Task: estimate the HSE06-D3(BJ)//r²SCAN+rVV10 result for the reaction [C3H7O]* + Hf(NMe2)4 → NMe2* + [C3H7O]Hf(NMe2)3 (Hf(NMe2)4 = tetrakis(dimethylamido)hafnium) at a full inhibitor layer of isopropanol (bound by iPrOH + OH* → C3H7O* + H2O; 5.0 per nm²) on a-HfO2 slab with 6.7 surface OH per nm² (1.19 nm² supercell) (remark: not checked against measurements; one patch of a glass that a learned potential made).
Answer: final-state energy with products adsorbed, relative to reactants at infinite separation -0.13 eV

Task: estimate the transition-state theory on r²SCAN+rVV10 result for the reaction [C8H17S]* + RuO4 → [C8H17S]ORuO3* at a full inhibitor layer of 1-octanethiol (bound by OctSH → C8H17S* + ½ H2; 5.7 per nm²) on pristine Ru(0001) (lateral cell area 1.57 nm², under 10 Pa of gas) (remark: not checked against measurements; from a constrained structure, not a true saddle; other bonds change too; the adsorbed precursor is ionized, so this holds only at about one per cell; the top may be a constrained point on the way into the layer; with estimated vibrations).
Answer: log10(net TOF / s⁻¹) at 150 °C, without competing reactions -2.0, log10(net TOF / s⁻¹) at 250 °C, without competing reactions -1.5 and log10(net TOF / s⁻¹) at 350 °C, without competing reactions -1.1

Q: What does HSE06-D3(BJ)//r²SCAN+rVV10 give for Mo(CO)6 adsorbed on a full inhibitor layer of (dimethylamino)dimethyl(octyl)silane (bound by SiMe2(nOct)(NMe2) + H* → SiC10H23* + C2H7N; 2.8 per nm²) on a-SiO2 slab with 4.1 surface OH per nm² (1.45 nm² supercell) (remark: not checked against measurements; one patch of a glass that a learned potential made; the slab has a lower form)?
A: The adsorption energy of the intact molecule, negative when bound is -0.79 eV.

Q: What does transition-state theory on r²SCAN+rVV10 give for the reaction [C2H5O]* + MoF6 → F* + [C2H5O]MoF5* at a full inhibitor layer of ethanol (bound by EtOH → C2H5O* + ½ H2; 6.7 per nm²), less one molecule per cell, on pristine W(110) (lateral cell area 1.48 nm², under 10 Pa of gas) (remark: not checked against measurements; each molecule is taken to wait as the bound ion; from a constrained structure, not a true saddle; other bonds change too; the adsorbed precursor is ionized, so this holds only at about one per cell; the reference layer relaxed to a lower form; the top is only an upper limit; the top may be a constrained point on the way into the layer; with estimated vibrations)?
A: The k_B T² d ln k/dT for the reaction from the adsorbed state at 400 °C is 0.79 eV, the log10(A / s⁻¹) for the reaction from the adsorbed state at 400 °C is 12.3 and the common logarithm of the forward reaction rate coefficient (per second, from the adsorbed state) at 400 °C is 6.4.

Q: What does r²SCAN+rVV10 give for the reaction N-H* + MoF6 → N-MoF5* + HF on TiN(111) capped with a complete NH layer in place of the next N layer (0.93 nm² supercell)?
A: The Bader charge on the reacting N atom in the transition state is -1.60 e, the Bader charge on the reacting H atom in the transition state is 0.63 e, the Bader charge on the reacting Mo atom in the transition state is 2.76 e and the Bader charge on the reacting F atom in the transition state is -0.71 e.

Q: What does transition-state theory on rev-vdW-DF2//r²SCAN+rVV10 give for MoO2Cl2 adsorbed on pristine Cu(110) (1.08 nm² supercell) (remark: this method missed its lab check on desorption; a structure isn't fully relaxed)?
A: The Arrhenius E_a for molecular desorption at 250 °C is 1.95 eV, the log10 k_des (k_des in s⁻¹) for desorption of the intact molecule at 150 °C is -5.6, the log10 k_des (k_des in s⁻¹) for desorption of the intact molecule at 250 °C is -1.2, the log10 k_des (k_des in s⁻¹) for desorption of the intact molecule at 350 °C is 1.8 and the log10 k_des (k_des in s⁻¹) for desorption of the intact molecule at 450 °C is 4.0.